Simulation summary

Within MACE-MPA-0 (machine-learned potential), LaInN2 (P4/mmm) is found to have a V/N of 16 Å3/atom.
Within GGA-PBE, LiBiHf2O6 (C2/m) (biaxially strained by +1.6% in the (001) plane, cell otherwise fixed) is found to have a ⟨d_NN⟩ of 2.041 Å, a minimum first-shell distance around Hf of 1.888 Å and a longest Hf bond length in the first coordination shell of 2.110 Å.